Calculated properties

At the optB88-vdW//rev-vdW-DF2 level, HF on Ru/Si-terminated RuSi(110) (CsCl type) with 12.3 F/nm² precoverage (cell cross-section 0.97 nm^2) (remark: the same calculation in rev-vdW-DF2 missed its lab check on clean surfaces; the surface itself rearranges; the layer rearranges into a lower form than its reference; the layer has a lower arrangement that the search missed; may include a further rebuilding of the surface) shows an adsorbate binding energy (negative = attractive) of -0.28 eV and a weakening of adsorption relative to the clean surface (positive if weaker) of -0.08 eV.

According to DFT-r2SCAN, the V(Si)–Sn(Si) pair in 3C-SiC [F-43m] (in the lowest-energy configuration along its migration path) (remark: not checked against measurements) has a lowest of the three principal elastic dipole components, charge +1, Fermi level pinned to the VBM (positive = lattice dilation) of -17.4 eV, a P_2 (principal elastic dipole components ordered P_1 ≤ P_2 ≤ P_3, positive = expansive), q = +1, E_F = E_VBM of -5.6 eV and a maximum principal elastic dipole, charge +1, E_F − E_VBM = 0 (positive for expansion) of 15.6 eV.